First-principles data

Calculations on Nb substituting for Ru in amorphous Ru50Zr50 (mean across local environments, one per site) with RPBE on r2SCAN geometries (remark: not checked against measurements; a learned potential made the glass) yield a site-substitution energy against elemental bulk Nb and Ru of 0.99 eV.

Calculations on Nb substituting for Ir in amorphous Ir45Ta55 (mean across local environments, one per site) with PBEsol on r2SCAN geometries (remark: not checked against measurements; a learned potential made the glass; only 2 sites gave a value) yield a site-substitution energy against elemental bulk Nb and Ir of 0.94 eV.

Calculations on Rh at one Si site 5.4 Å deep in the Si-terminated C49-TiSi2(021) slab (axis setting a < c < b) with r2SCAN+rVV10 on rescaled rev-vdW-DF2 geometries (remark: the same calculation in rev-vdW-DF2 missed its lab check on pure metals; the real surface would probably be partly covered by its own adatoms) yield a substitutional energy of Rh at the Si site (μ_Rh and μ_Si from the pure solids) of 0.63 eV.

With r2SCAN+rVV10 on rescaled rev-vdW-DF2 geometries, we obtain for Si-terminated MnP-type RhSi(011) with Pd substituted for one Rh atom 3.3 Å below the surface (shortest axis b, longest axis c) (remark: the same calculation in rev-vdW-DF2 missed its lab check on pure metals) a substitutional energy of Pd at the Rh site (μ_Pd and μ_Rh from the pure solids) of 0.46 eV.

With PBEsol on r2SCAN geometries, we obtain for Li substituting for Ru in amorphous Ru50Ti50 (mean across local environments, one per site) (remark: not checked against measurements; a learned potential made the glass) a site-substitution energy against elemental bulk Li and Ru of 0.95 eV.

With rev-vdW-DF2, we obtain for the Ga_Si defect 2.1 Å beneath the Sc-terminated (010) surface of ScSi (lattice parameters c < a < b) (remark: this method missed its lab check on pure metals; run without spin, though it may be magnetic) a Ga-on-Si defect formation energy E_f (chemical potentials: gas-phase GaH3 − 3/2 H2 for Ga, elemental solid for Si) of -1.18 eV and a segregation energy relative to the equivalent site 5.4 Å below the surface (negative if this site is favored) of -0.09 eV.

Calculations on indium replacing one tantalum atom 0.9 Å below the nitrogen-terminated (10-11) face of ε-phase TaN (In displaced from the lattice site after relaxation) with r2SCAN+rVV10 on rescaled rev-vdW-DF2 geometries (remark: the same calculation in rev-vdW-DF2 missed its lab check on pure metals; a host atom moved far off its site) yield an In-on-Ta defect formation energy E_f (chemical potentials: gas-phase InH3 − 3/2 H2 for In, elemental solid for Ta) of 0.10 eV and a segregation energy relative to the equivalent site 3.3 Å below the surface (negative if this site is favored) of -2.33 eV.

Calculations on Hf in place of one Si atom in the top plane of the Ni/Si-terminated NiSi(010) surface (axes b < a < c) with rev-vdW-DF2 (remark: this method missed its lab check on pure metals) yield a substitutional energy of Hf at the Si site (μ_Hf and μ_Si from the pure solids) of -0.11 eV and a segregation energy relative to the equivalent site 5.0 Å below the surface (negative if this site is favored) of -0.90 eV.